Computed values

According to r2SCAN, the (100) surface of AuSn5P4 [I4/mmm] (7.8 Å film) has a mean nearest-neighbour distance of 2.656 Å, a distance between the top and bottom atomic planes of the slab of 6.267 Å and a shortest interatomic distance of 2.619 Å.
At the r2SCAN level, the arsenopyrite-type FeAsSe(010) surface (8.7-Å-thick slab) shows a mean nearest-neighbour distance of 2.285 Å, a distance between the top and bottom atomic planes of the slab of 7.518 Å and a shortest interatomic distance of 2.228 Å.
According to r2SCAN, the (100) facet of ZrTi2Nb6 intermetallic [C2/m] (9.6-Å-thick slab) has a mean nearest-neighbour distance of 2.756 Å, a distance between the top and bottom atomic planes of the slab of 8.553 Å and a shortest interatomic distance of 2.699 Å.
According to r2SCAN, the (100) surface of TiVW [P4/nmm] (7.7 Å film) has a mean nearest-neighbour distance of 2.565 Å, a distance between the top and bottom atomic planes of the slab of 6.224 Å and a shortest interatomic distance of 2.482 Å.
At the PBEsol level, the (010) facet of gold silver bismuth selenide AuAgBiSe3 [P21/m] (6.1-Å-thick slab) shows a mean nearest-neighbour distance of 2.551 Å, a distance between the top and bottom atomic planes of the slab of 4.907 Å and a shortest interatomic distance of 2.456 Å.
According to PBEsol, a (010)-oriented slab of TiRu3Al2 intermetallic (~13 Å thick ({110} of the parent cubic lattice), outermost Al replaced by Ag) has a mean nearest-neighbour distance of 2.563 Å, a separation of the outermost nuclei along the surface normal of 11.40 Å and a separation between a replacement atom and the closest atom in the rest of the thin film of 2.684 Å.
According to HSE06, the LaSF(11-20) surface [P-6m2] (12.3-Å-thick slab) has a mean nearest-neighbour distance of 2.538 Å, a distance between the top and bottom atomic planes of the slab of 10.62 Å and a shortest interatomic distance of 2.281 Å.
According to r2SCAN, the (110) facet of TaNbCrFe intermetallic [P4mm] (4.3-Å-thick slab) has a mean nearest-neighbour distance of 2.515 Å, a distance between the top and bottom atomic planes of the slab of 2.340 Å and a shortest interatomic distance of 2.476 Å.
At the r2SCAN level, the ordered Hf1.5Zr0.5Pd(110) surface [P4mm] (4.6-Å-thick slab) shows a mean nearest-neighbour distance of 2.693 Å, a distance between the top and bottom atomic planes of the slab of 2.573 Å and a shortest interatomic distance of 2.587 Å.
At the PBEsol level, a (101)-oriented slab of ZrRh5Al4 intermetallic (≈9-Å-thick layer with the outermost Al substituted by Mg, indices in the ordered crystal's lattice basis) shows a mean nearest-neighbour distance of 2.526 Å, a separation of the outermost nuclei along the surface normal of 8.518 Å and a separation between a replacement atom and the closest atom in the rest of the thin film of 2.613 Å.
According to r²SCAN+D3(BJ), a freestanding sheet of tantalum tungsten oxide Ta2W2O11 [R-3m] (2 layers thick) has a mean nearest-neighbour distance of 1.811 Å, a separation of the outermost nuclei along the surface normal of 17.52 Å and an average interlayer distance d of 8.367 Å.
At the r2SCAN level, the (11-20) facet of yttrium zirconium phosphide YZrP2 [R-3m] (13.3-Å-thick slab) shows a mean nearest-neighbour distance of 2.648 Å, a distance between the top and bottom atomic planes of the slab of 11.74 Å and a shortest interatomic distance of 2.491 Å.
According to HSE06, the (100) surface of Ga2AsSb [Pmn21] (10.4 Å film) has a mean nearest-neighbour distance of 2.500 Å, a distance between the top and bottom atomic planes of the slab of 9.139 Å and a shortest interatomic distance of 2.425 Å.
According to r2SCAN, the (100) facet of Y2Ag2Sn intermetallic [P4/mbm] (11.4-Å-thick slab) has a mean nearest-neighbour distance of 2.914 Å, a distance between the top and bottom atomic planes of the slab of 10.09 Å and a shortest interatomic distance of 2.773 Å.
According to r2SCAN, the Sr2GeO4(110) surface [P21/m] (7.9-Å-thick slab) has a mean nearest-neighbour distance of 1.966 Å, a distance between the top and bottom atomic planes of the slab of 7.624 Å and a shortest interatomic distance of 1.746 Å.
At the PBEsol level, a (0001)-oriented slab of tantalum aluminum silicide TaAlSi (t ≈ 11 Å, outermost Al atoms replaced with In) shows a mean nearest-neighbour distance of 2.616 Å, a separation of the outermost nuclei along the surface normal of 10.03 Å and a separation between a replacement atom and the closest atom in the rest of the thin film of 2.831 Å.